{"compound": "cubic SnO2", "space_group": "Pa-3", "system": "(111) plane strained biaxially by -2%", "method": "CHGNet 0.3.0 (machine-learned potential)", "E(ε) − E(0) [meV atom⁻¹]": 9.417, "mean in-plane stress (negative in compression) [GPa]": -7.176}